Computed values

* ZnV2O6 (Pm, no. 6): DFT-r2SCAN density 3.76 g/cm³, decomposition energy (negative if stable) 38 meV per atom, cohesive energy 5.39 eV per atom [measured: ZnV2O6 (C2): density = 4350 kg/m³]
* Zr3Mo2Al3B (P63/mcm, no. 193): DFT-r2SCAN density 6.16 g/cm³, decomposition energy (negative if stable) 45 meV per atom, cohesive energy 5.53 eV per atom, DOS(E_F) 0.55 per eV per atom
* Cs2SrH2F2 (I4/mmm): r2SCAN+rVV10 density 3.95 g/cm³, decomposition energy (negative if stable) 66 meV per atom, cohesive energy 3.36 eV per atom
* ThZrSn (P4/nmm, no. 129): DFT-r2SCAN density 8.84 g/cm³, decomposition energy (negative if stable) -7 meV per atom, cohesive energy 5.51 eV per atom, DOS(E_F) 0.74 per eV per atom